DFT results

At the HSE06+D3 level, a freestanding sheet of 4H-CdBr2 (2-layer) shows an electron band mass of 0.32 m₀.
At the r²SCAN level, the neutral As_Al defect (site 1 of 2) in Al2Ga6P3As5 (Pm, #6) (supercell size: 32 atoms, reference: pure elements) shows a ΔE_f of 2.9 eV.
According to HSE06, the (10-11) facet of Sn4CuPd2 (R-3m, #166) (slab thickness = 3.7 Å) (remark: doubtful) has an electronic density of states near the Fermi level (within about 0.2 eV) of 0.549 states/eV per atom.
At the HSE06 level, ordered Pd3Al0.5In0.5 (Fm-3m, #225) shows a volume of 15 A^3/atom.
At the LDA level, Y substituting for Hf in Hf2Cr3Si (P63/mmc) (25% Y) shows an electronic density of states near the Fermi level (within about 0.4 eV) of 0.948 states/eV per atom.
According to r2SCAN+SOC, the (100) surface of RbLi2F3 (Immm) (3.8 Å film) has an ionization energy of 7.2 eV.
According to PBEsol, the (001) facet of CuZrGe (Pnma, #62) (slab thickness = 3.7 Å) has an electronic density of states near the Fermi level (within about 0.2 eV) of 0.825 states/eV per atom.
According to r²SCAN, the neutral V_Al defect in ordered BaGa0.5Al0.5 (R3m, #160) (28-atom supercell) has an average outward displacement of the defect's nearest neighbors of 0.173 Å and a largest atomic shift in the host crystal of 0.235 Å.
According to PBEsol, InAl5N5P (P3m1) has an electronic density of states near the Fermi level (within about 0.4 eV) of 0.056 states/eV per atom.
At the PET-OMat-S (machine-learned potential) level, Bi substituting for Sb (next to 6 Te) in GeSb4STe6 (P-3m1) (1 in 12) (remark: doubtful: it includes the strain energy of another functional's geometry) shows a substitution energy E_sub of -0.2 eV.
At the SG4 level, the (110) facet of GaRh2La2 (Cmce, #64) (slab thickness = 10.1 Å) shows an electronic density of states near the Fermi level (within about 0.2 eV) of 0.911 states/eV per atom.
At the BEEF-vdW level, MoNbSi2C4 (P3m1, #156) shows an electronic density of states near the Fermi level (within about 0.4 eV) of 0.479 states/eV per atom.
According to rev-vdW-DF2, Sn3ZnRh4Sr2 (P-4m2, #115) has an E_form of -0.4 eV atom⁻¹.
According to r²SCAN, Ni2CoSe4 (C2/m, #12) has an electronic density of states near the Fermi level (within about 0.2 eV) of 0.577 states/eV per atom.
At the r²SCAN level, the Te_Se defect in TiSe (P-6m2, #187) (1 of 18 replaced) shows a substitution energy E_sub of 1.5 eV.
At the PET-OMat-S (machine-learned potential) level, the (311) facet of L12 Ni3Mn (slab thickness = 5.3 Å) shows an E_surf of 2.5 J/m2.
At the PBEsol+SOC level, the (100) facet of USbTe (P4/nmm, #129) (slab thickness = 4.2 Å) (remark: doubtful: the run may have ended in a false, metastable or unconverged electronic or spin state) shows an electron work function of 4.4 eV.
According to HSE06, RhMoTaTi (F-43m, #216) has a calculated bandgap of 0.0 eV.
At the PET-OMat-S (machine-learned potential) level, YNiF5 (C2/c) (remark: not the ground state; without LO-TO splitting) shows a highest-frequency Γ mode without LO–TO splitting of 543 cm^-1.
At the r2SCAN+D3(BJ) level, SnTi2Hf2S10 (C2/m, #12) shows a volume of 21 A^3/atom.
According to MS-PBEl, In substituting for Si (4-fold site) in SnSi3CGe3 (Amm2) (1 in 12) has an electronic density of states near the Fermi level (within about 0.4 eV) of 0.245 states/eV per atom.
At the rev-vdW-DF2 level, the Cd_In defect (6-fold site) in In4PdLa (P21/m, #11) (1 of 16 replaced) (remark: doubtful: it includes the strain energy of another functional's geometry) shows a substitution energy E_sub of 0.0 eV.
According to r2SCAN+SOC, the neutral C_i defect in Y4SiPTe2 (P2/m, #10) (supercell size: 32 atoms, reference: pure elements) (remark: doubtful: it includes the strain energy of another functional's geometry) has a ΔE_f of 1.8 eV.
At the HSE06 level, Bi substituting for Cu (site 1 of 2) in Cu2ZnSnS4 (I-4) (1 in 10) (remark: doubtful: it includes the strain energy of another functional's geometry) shows a substitution energy E_sub of 4.1 eV.